crystal; space group; case; theory; remark; result
clean Si(001)-2×1; -; reaction GeH3CH3(g) → GeH2CH3* + H* (dissociative adsorption) at facing atoms of two dimer rows (bare Si and bare Si), 2.36 nm² cell; RPBE//r²SCAN+rVV10; "r2SCAN+rVV10 missed its lab check on barriers; a state with two lone dangling bonds may have a lower, spin-polarized form; the saddle may be that of another motion"; "surface reaction barrier from the adsorbed reactant, E_act 0.19 eV; saddle-point energy relative to the separated reactants 0.20 eV; reverse reaction barrier 1.57 eV"
hydroxylated (101) face of α-cristobalite SiO2 with 4.9 OH nm⁻² present as single silanols; -; "band of the O-H stretch of OH bonded to Hf (the highest in wavenumber of 3 such; one mode per cell) at the reacting site before the step Hf-O-H* + AlMe3 → Hf-O-AlMe2* + CH4 (earlier: HfCl4 binds at O-H and loses Cl as HCl, then H2O replaces the grafted group's Cl with OH, releasing HCl (three times)), 1.6 nm² cell"; rev-vdW-DF2; not checked against measurements; integrated IR absorption intensity per cell, polarised along the surface normal 99 km/mol
HfO2; Pca21; Lu on Hf's site, charge 0, spin 1/2, about C1 symmetry, nucleus: Hf with 7 O at 2.09 to 2.22 Å, 2.12 Å from the atom with the most spin; r²SCAN on HSE06 geometries; "a lower, rearranged state exists; the defect's images may have set the spin's place; the electron may be partly the host's own"; Voronoi atomic spin population ρ -0.008 electrons
alpha-Al2O3; -; N substitutional on O complexed with a Cl substitutional on O, charge +1, spin 1/2, about C1 symmetry, nucleus: Al with 5 O at 1.87 to 1.99 Å and 1 N at 1.93 Å, 1.93 Å from the atom with the most spin; HSE; -; "quadrupole coupling constant C_Q(²⁷Al) -4.28 MHz; quadrupolar asymmetry parameter η_Q 0.54; Voronoi atomic spin population ρ 0.002 electrons; integrated s spin density inside the atomic PAW sphere -0.002 electrons; p contribution to the site's PAW-sphere spin magnetisation -0.003 electrons; d-projected spin magnetization within the atom's PAW sphere 0.001 electrons"
clean Mo(110) surface; -; "C atom (bonded to H and 2 C, and to 3 Mo of the surface; one of 2 alike) of intact adsorbed Mo(C6H6)2, coverage 0.89 per nm²"; PBEsol ΔSCF on r²SCAN+rVV10 geometries; "its lab check passed, but had no case like this; partly dissociated, with a bond stretched by over 18%"; C 1s core-level binding energy relative to E_F (calibrated against one experimental peak) 284.60 eV
wurtzite AlN; -; Ca substitutional on Al, charge 0, spin 1/2, about Cs symmetry, nucleus: Al with 4 N at 1.86 to 1.90 Å, 1.9 Å from the atom with the most spin, mean of 2 alike; PBEsol on HSE06 geometries; -; "quadrupole coupling constant C_Q(²⁷Al) 4.83 MHz; Voronoi atomic spin population ρ -0.002 electrons"
reaction ScCp2Cl* → Sc(cyclo[CCHCHCHCH])CpCl* + H* on Al/Sc-terminated Al3Sc(111) precovered with 2.5 (Cp) per nm²; -; 2.03 nm² cell; r²SCAN+rVV10//rev-vdW-DF2; "the same calculation in rev-vdW-DF2 missed its lab check on clean surfaces' barriers; the surface itself rearranges"; ΔE_a,app (covered − clean), with gas-phase reference states 1.01 eV
clean Rh(111) surface; -; "band of the in-plane vibration of H bonded to three Rh (the higher in wavenumber of 2 such; one mode per cell) at the reacting site before the step Me* + H* → CH4 (earlier: CH4 dissociates at a bond to H), 1.0 nm² cell"; rev-vdW-DF2; such values missed their lab check in r2SCAN+rVV10; wave number (harmonic) 793 cm⁻¹
amorphous InGaZnO4 of low density (5.24 g/cm³); -; "O atom (bonded to 2 Ga and 1 Zn; 3.33 Å from the defect) at an O vacancy with one H 2.3 Å away (charge +1; as H on metal; the missing O was bonded to 1 In, 1 Ga and 1 Zn; the metals nearest to the vacant site are In at 2.1 Å, Zn at 2.4 Å, Ga at 3.3 Å, In at 3.5 Å and Zn at 3.7 Å)"; HSE06 on r²SCAN geometries; "such values missed their lab check; a learned potential made the glass; includes a lasting rearrangement of the glass"; ¹⁷O quadrupole coupling C_Q (eQV_zz/h) 5.39 MHz
Ru(10-10) slab, initially bare, with S surface coverage of 17.4 atoms per square nanometre; -; 0.92 nm² cell; r²SCAN+rVV10; "a rebuilt layer, which a real surface needn't reach; r2SCAN+rVV10's magnetism here may be an artefact"; "mean net atomic charge (Bader) before modification, surface Ru that gains 1 added S neighbours 0.03 e; mean QTAIM (Bader) atomic charge of surface Ru in the modified surface, 1 added S attached 0.08 e; initial mean bond distance to back-bonded Ru neighbours, intact bonds, for surface Ru that takes up 1 added S 2.663 Å; mean Ru–Ru back-bond length after modification, intact back bonds of surface Ru bonded to 1 added S 2.668 Å"
Ta(NtBu)(NEt2)3 adsorbed on bare Al(111); -; coverage 0.69 per nm², intact; r²SCAN+rVV10; partly dissociated, with a bond stretched by over 18%; "deformation energy of the substrate 0.70 eV; adsorbate deformation energy 4.13 eV; interaction energy between the deformed adsorbate and the deformed surface -5.87 eV; nonlocal correlation contribution to the adsorption energy (dispersion) -1.22 eV"
the reaction Ir(C2H4)2(acac)* → Ir(C2H4)(acac)* + C2H4* on Ir(211) precovered with 2.2 Si per nm²; -; 1.82 nm² cell, acac: acetylacetonate; optB88-vdW//rev-vdW-DF2; "the same calculation in rev-vdW-DF2 missed its lab check on clean surfaces' barriers; only an estimate, as no saddle converged"; E_TS − E(gas-phase reactant) -2.97 eV